First-principles data

* Ba-doped Pbcn HfO2 (9.38 cat.% Ba) with compensating O vacancies on 4.69% of O sites, cell and ions relaxed to zero stress, single Hf29Ba3O61 SQS cell: r²SCAN+rVV10 (remark: not checked against measurements) computed bandgap (counting any defect levels) 4.4 eV
* amorphous In-Ga-Zn oxide (In:Ga:Zn = 5:1:3), O atom (bonded to 2 In and 2 Zn; 2.73 Å from the defect) at an O vacancy holding one H (charge +1; as H on metal; the missing O was bonded to 2 In and 2 Zn; nearest metals Zn at 1.7 Å, In at 2.5 Å, In at 2.7 Å, Zn at 2.8 Å and Ga at 3.1 Å): r2SCAN (remark: not checked against measurements; a learned potential made the glass; includes a lasting rearrangement of the glass; without the cell's charged background, about 0.2 eV higher per unit of positive charge; with the core hole its sign may differ) ΔE_B(O 1s, initial state) with respect to the pristine-film O average 0.30 eV, initial-state ΔBE(O 1s) vs. the same atom without the defect -0.06 eV